Cd4HgTeSe4 (space group Cm) was studied in PBEsol, where its energy of mixing from Cd4HgTe5 and Cd4HgSe5 in the Imm2 structure equals 10.57 meV/atom.